- C4GeSi4Sn (Imm2, No. 44): GFN1-xTB (tight binding) average DOS within approximately ±0.2 eV of the Fermi level 0.184 states/eV per atom, Voigt–Reuss–Hill shear modulus 93.51 GPa, aggregate Young's modulus Y (VRH) 236.3 GPa
- Bi2MgTiZr2 (Immm, No. 71), +2% biaxial strain parallel to (001): DFT (PBE) average DOS within approximately ±0.2 eV of the Fermi level 0.695 states/eV per atom, E_strain 7.281 meV per atom, mean in-plane stress σ∥ (positive = tensile) 2.468 GPa